bare Si(111) reconstructed 2×2 with adatoms and rest atoms, surface Si atom (bonded to 3 Si, and to In of the adsorbate; 1.1 Å below the adsorbate-free surface's top heavy atom) beside reacted InMe3 (split into CH3In (on Si) and 2 × CH3 (on Si)), at a coverage of 0.65/nm²
functional: r2SCAN+rVV10
remark: the real surface's full reconstruction is left out; other products may be lower
smallest bond length d(Si–Si): 2.36 Å
maximum Si–Si bond length: 2.38 Å
silicon–indium bond distance to the adsorbate: 2.66 Å